Computed values

Q: What does harmonic transition-state theory on r²SCAN+rVV10//rev-vdW-DF2 give for the surface reaction NH₃_ads → NH₂_ads + H_ads on Mo(321) with 9.0 × 10¹⁴ cm⁻² of preadsorbed C (1.11 nm² surface supercell) (remark: the same calculation in rev-vdW-DF2 missed its lab check on clean surfaces' barriers; the surface itself rearranges; the layer rearranges into a higher form than its reference, and a lower one may exist; the search may have missed a lower arrangement of the layer; may include a further rebuilding of the surface)?
A: The common logarithm of the rate constant of the back reaction in s⁻¹ per site, at 300 °C and unit coverages is -1.5.